| compound | case | functional | remark | activation energy of the vacancy hop relative to that of Ti itself (difference in barriers minus vacancy binding) [eV] |
|---|---|---|---|---|
| P substituting for Ti in amorphous TiB₂ | mean across local environments, one per site | PBEsol on r2SCAN geometries | not checked against measurements; a learned potential made the glass; some hops end in hardly any well; some hops differ from the host atom's; only 2 sites gave a value; sites were chosen for an easy hop of the host's atom | -1.27 |
| Mo on Ti's site in amorphous Ti35Al15N50 | mean over sites | PBEsol on r2SCAN geometries | not checked against measurements; a learned potential made the glass; the electronic state varies in some hops; some hops differ from the host atom's; sites were chosen for an easy hop of the host's atom | 0.37 |
| Zr substituting for Ti in amorphous Ti₄₂Si₈N₅₀ | mean across local environments, one per site | PBEsol on r2SCAN geometries | not checked against measurements; a learned potential made the glass; other atoms move most in some hops; sites were chosen for an easy hop of the host's atom | -0.22 |
| Y substituting for Ti in amorphous Ti₃₅Al₁₅N₅₀ | mean across local environments, one per site | DFT-r2SCAN | not checked against measurements; a learned potential made the glass; other atoms move most in some hops; some hops end in hardly any well; only 1 site gave a value; sites were chosen for an easy hop of the host's atom | -1.28 |
| Sb on Ti's site in amorphous TiSi | mean over sites | PBEsol on r2SCAN geometries | not checked against measurements; a learned potential made the glass; some hops differ from the host atom's; only 2 sites gave a value; sites were chosen for an easy hop of the host's atom | -0.44 |